According to DFT-PBEsol, CrFe₂Ni₉ [P4/mmm, #123] has a bulk modulus of 227 GPa.